Simulation summary

With HSE12s, we obtain for HfInSc$_{2}$ (P4/mmm) a computed band gap of 0.00 eV. Calculations on CsHBr2 (I4/mcm) (+0.75% shear strain between [110] and [001]) with rSCAN yield a computed band gap of 5.01 eV. Calculations on AsMg$_{2}$Na$_{2}$P (P$\bar{4}$m2) (same cell size and shape as Na$_{2}$Cd$_{2}$AsP) with rMGGAC yield a computed band gap of 2.30 eV. With PBEsol, we obtain for CrWN2 (Cm) (-2.25% biaxial strain in the (001) plane) a computed band gap of 0.00 eV. Calculations on Co$_{7}$Rh$_{2}$Ru$_{3}$ (P3m1) with r²SCAN yield a computed band gap of 0.00 eV. Calculations on MgPb$_{2}$Se$_{4}$Zn (Pm) with B1WC yield a computed band gap of 2.17 eV. With GW (G₀W₀@HSE06), we obtain for Hf$_{3}$O$_{8}$Zr (Amm2) ((001) biaxial strain, ε$_{∥}$ = +3%, ε$_{⊥}$ = 0) a computed band gap of 6.08 eV. With HSE12s, we obtain for AgS$_{4}$Zn$_{2}$ (Fd$\bar{3}$m) (same cell size and shape as Co$_{2}$AgS$_{4}$) a computed band gap of 0.00 eV. With r²SCAN0, we obtain for CaCdCu4O6 (P21/m) (remark: doubtful: the k-points may have missed a band edge, or a crossing of bands) a computed band gap of 0.33 eV. Calculations on AgAlO2 (Pna21) with HSE06 yield a computed band gap of 2.38 eV. In experiments on it, the band gap is 2.95 eV (orthorhombic β). Calculations on CaPbF$_{6}$ (calcium hexafluoroplumbate) (R$\bar{3}$) with HSE06 yield a computed band gap of 4.65 eV. With GLLB-SC, we obtain for FOP (P2$_{1}$) (+1.2% strain applied along the [001] axis) a computed band gap of 6.58 eV. With HSE06, we obtain for B$_{2}$O$_{6}$SiZn (R$\bar{3}$) (same cell size and shape as NiB$_{2}$SiO$_{6}$) a computed band gap of 7.60 eV. Calculations on Ge$_{3}$O$_{8}$Pb (C2/m) (+0.8% strain applied along the [010] axis) with HSE06@PBE yield a computed band gap of 2.00 eV. With vdW-DF-cx, we obtain for Ir$_{3}$Ta (I4/mmm) a computed band gap of 0.00 eV. With HSE03, we obtain for Zr4SnC2Se (P-6m2) a computed band gap of 0.00 eV.